Crystal  System  Method  Remark  ΔE$_{mix}$ vs. isostructural 2D PdPtCl$_{4}$ and 2D PdPtBr$_{4}$ [meV/atom]
ordered PdPtBr$_{3.5}$Cl$_{0.5}$  two-dimensional (2D) nanosheet  HSE  doubtful: it includes the strain energy of another functional's geometry  0.046
PdPtBrCl$_{3}$  two-dimensional (2D) nanosheet  DFT-LDA  doubtful: it includes the strain energy of another functional's geometry  5.166